DFT results

| compound | space group | system | theory | remark | E$_{vac}$ − E$_{VBM}$ [eV] |
|---|---|---|---|---|---|
| RbAgS$_3$ | - | thin (001)-oriented layer, with a thickness of about 10 Å, orientation given in the ordered crystal's own axes | PBEsol+D3(BJ) | - | 4.62 |
| (11$\bar{2}$0)-oriented MgPb$_4$S$_2$Se$_3$ surface | R3m, rhombohedral | 4.2 Å thin film | vdW-DF2 | doubtful: the cells may differ in a second way, such as a distortion that only some of them made, so their differences needn't come from the stated change | 5.13 |